Calculated properties

Task: estimate the HSE06 on r2SCAN+rVV10 geometries result for Pca21-phase Hf0.5Zr0.5O2 doped with 6.25% La and 3.12% Ge (cation-site basis) and containing 1.56% compensating O vacancies (O-site basis) (stress-free, one quasi-random Zr15Hf14La2GeO63 cell, uniform polarization reversal with the polar and spacer layers swapping roles) (remark: includes an atom's hop to another site).
Answer: calculated band gap (at the transition state) 5.26 eV

Task: estimate the DFT-HSE06 result for Pca21-phase ZrO2 doped with 6.25% La and 6.25% Gd (cation-site basis) and containing 3.12% compensating O vacancies (O-site basis) (stress-free, one quasi-random Zr28La2Gd2O62 cell) (remark: not checked against measurements; the polar phase is strongly distorted; 4f levels left out).
Answer: calculated band gap (counting any defect levels) 5.23 eV